Simulation summary

HSE06 hybrid DFT gives the (100) surface plane of nickel gallium silicide Ni5Ga2Si (space group I4/mmm, No. 139) (9.1 Å film) a density of states within about 0.2 eV of the Fermi level of 0.419 states/eV per atom.
HSE06 hybrid DFT gives the (001) surface plane of Y-Co-Al compound YCoAl2 (space group Cmcm, No. 63) (14.0 Å film) a density of states within about 0.2 eV of the Fermi level of 0.474 states/eV per atom.
r2SCAN+D3(BJ)-ATM gives the Sc-Zr-Zn compound ScZrZn2 (space group Cmcm, No. 63) a density of states within about 0.2 eV of the Fermi level of 0.732 states/eV per atom.
DFT-LDA gives TiSTe (space group P2/m, No. 10) a density of states within about 0.2 eV of the Fermi level of 0.378 states/eV per atom.